Computed values

## AgMnSrP [P4/nmm]
r2SCAN+SOC results
orbital moment of Mn for c-axis magnetisation: 0.011 μ_B
orbital moment per Mn atom (M ∥ a): 0.014 μ_B

## Ni₄CoV₃ [I4/mmm]
DFT-r2SCAN results
paramagnetic Curie–Weiss temperature: 2.7 K

## Cr₂Sr₃O₇ [Cmce]
r2SCAN+U results
convex hull distance ΔE_hull: 6 meV atom⁻¹
crystal density: 5.41 g/cm³

## AlTi₄Hf [Cmmm]
DFT-r2SCAN results
logarithmic volume derivative of the magnetic moment: 18.4

## NiAs₂O [C2/m]
DFT-r2SCAN results
Fermi-level density of states: 0.24 per eV per atom

## indium(III) fluoride [R3̄c], Hf substitutional on In (Hf(In)), in the growth limit that most favours this defect
r2SCAN with HSE06 band edges results
remark: further charges may be stable
formation energy E_f of the defect with charge +1 for a Fermi level at the top of the valence band: -5.32 eV

## Sc2HfZr4Ti [P4/mmm]
DFT-r2SCAN results
mean spins by Hirshfeld partitioning (Ti): 1.17 μB

## PdIrSc₂ [P4/mmm]
DFT-r2SCAN results
magnitude of the Ir quadrupole coupling constant: 195 MHz
highest Ir NQR frequency: 97.4 MHz

## LaIrPt [Imma]
DFT-r2SCAN results
EFG V_zz (Ir): -21.3 ×10²¹ V/m²
EFG asymmetry (Ir): 0.03
magnitude of the Ir quadrupole coupling constant: 421 MHz
highest Ir NQR frequency: 210 MHz
EFG V_zz (Pt): -26.5 ×10²¹ V/m²
EFG asymmetry (Pt): 0.04

## PtMgSr [P4/nmm]
DFT-r2SCAN results
EFG V_zz (Pt): -7.57 ×10²¹ V/m²
EFG asymmetry (Pt): 0.00

## I-42d MgSiAs2(001) on P-4m2 AlInP2(001) [zincblende (100)], fit 3
r2SCAN+rVV10 with HSE06 band edges results
remark: not checked against measurements
electron barrier from the substrate into the film: -0.06 eV

## Pt₆PdRh [P4/mmm]
r2SCAN+SOC results
orbital moment of Rh for c-axis magnetisation: 0.008 μ_B
orbital moment of Pd for c-axis magnetisation: -0.011 μ_B
orbital moment per Rh atom (M ∥ a): 0.034 μ_B
orbital moment per Pd atom (M ∥ a): -0.029 μ_B

## MnWV₄ [P2/m]
r2SCAN+SOC results
m_orb(Mn) for M ∥ [−0.06 0 1]: 0.002 μ_B
orbital moment per Mn atom (M ∥ a): 0.009 μ_B

## MnBaAsO₆ [P312]
DFT-HSE06 results
theoretical E_g: 0.44 eV

## Ni₂GeP [Pbcm]
DFT-r2SCAN results
width of the hyperbolic frequency range: 0.00 eV

## Sn₄Au₂Pt [C2/m]
DFT-r2SCAN results
EFG V_zz (Pt): -5.69 ×10²¹ V/m²
EFG asymmetry (Pt): 0.21
EFG V_zz (Au): -10.1 ×10²¹ V/m²
EFG asymmetry (Au): 0.18
magnitude of the Au quadrupole coupling constant: 133 MHz
highest Au NQR frequency: 66.9 MHz

## Ni₁₄TaTi [P4/mmm]
r2SCAN+SOC results
anisotropy constant K: 0.0072 MJ/m³
magnetocrystalline energy: 0.0020 meV per magnetic atom

## PdNi₉Ti₂ [P4/mmm]
r2SCAN+SOC results
anisotropy constant K: 0.27 MJ/m³
magnetocrystalline energy: 0.046 meV per magnetic atom

## R-3c Cr2O3(0001) on R-3m Bi2Te3(0001)
r2SCAN+rVV10 with HSE06 band edges results
hole barrier from the film into the substrate: -1.23 eV
electron barrier from the substrate into the film: 3.22 eV

## 6H-CdI2 [P3m1], electrons
r2SCAN+SOC results
Seebeck coefficient at 600 K and a carrier concentration of 1e+18 cm⁻³: -612 μV/K
Seebeck coefficient at 600 K and a carrier concentration of 1e+19 cm⁻³: -414 μV/K
Seebeck coefficient at 600 K and a carrier concentration of 1e+20 cm⁻³: -223 μV/K
Seebeck coefficient at 600 K and a carrier concentration of 1e+21 cm⁻³: -81 μV/K

## ZrSiO4 [I41/amd], La on Zr's site next to La on Zr's site
DFT-HSE06 results
remark: the host may rearrange around La_Zr–La_Zr(+1)
transition level ε(+1/0) measured from the VBM: 0.42 eV
transition level ε(+1/0) measured down from the CBM: 6.05 eV

## Zn₂Cu₃Ca₄P₅ [P6₃/mmc], mobile electrons
HSE06+SOC results
maximum PF/τ at room temperature: 14 ×10¹⁰ W/(m K² s)
maximum PF/τ at 600 K: 43 ×10¹⁰ W/(m K² s)
maximum PF/τ at 900 K: 73 ×10¹⁰ W/(m K² s)

## RhCr₅ [P4/mmm]
r2SCAN+SOC results
orbital moment per Rh atom (M ∥ a): -0.026 μ_B

## Mg2SeS [P-4m2]
DFT-r2SCAN results
largest linear electro-optic coefficient: 0.10 pm/V
largest product of the cubed refractive index and the Pockels coefficient: 0.80 pm/V
max. EO figure of merit n³r/ε_r (ε_r parallel to the field): 0.12 pm/V